Simulation summary

r2SCAN run on NaMg2IO6 [Pnnm, no. 58] finished: E(VB) − E(VB−1) = 0.03 eV
r2SCAN run on La3Ag2Si4 [C2/m, no. 12] finished: ⟨V_Bader⟩(La) = 22.8 Å3, ⟨V_Bader⟩(Ag) = 22.9 Å3, ⟨V_Bader⟩(Si) = 23.3 Å3
r2SCAN shifted to the HSE06 gap run on BaSrAg2H6 [C2/c] finished: calculated blueshift of the absorption onset from the bandgap = 0.28 eV, threshold energy for direct absorption of 10 per micrometer = 2.49 eV, α_direct at λ = 589 nm = 6.1 per μm, limiting efficiency of a 0.5-micrometre-thick solar cell based on the direct absorption spectrum = 23.9 %
r2SCAN+rVV10 run on Ba4Bi2N [I4/mmm] finished: V/N = 37 Å³/atom
r2SCAN run on Sr2Cu2Sn3 [Cmcm, no. 63] finished: density of states at the Fermi energy including spin-orbit interaction = 0.38 per eV per atom
r2SCAN+rVV10 run on LiBaNpSe3 [Cmcm, no. 63] finished: mean Bader charge on lithium atoms = 0.87 e, mean Bader charge on barium atoms = 1.47 e, mean Bader charge on neptunium atoms = 1.77 e, mean Bader charge on selenium atoms = -1.37 e
r2SCAN shifted to the HSE06 gap run on SnB2O3F2 [P31m, no. 157] finished: n(E ⊥ c) at 589 nm = 1.84, RI at 589 nm (along c) = 1.82
r2SCAN+rVV10 run on ordered TlIn0.5Ga0.5Br2 [P2/m, no. 10] finished: ⟨V_Bader⟩(Tl) = 32.7 Å3, ⟨V_Bader⟩(In) = 30.5 Å3, ⟨V_Bader⟩(Ga) = 25.3 Å3, ⟨V_Bader⟩(Br) = 38.2 Å3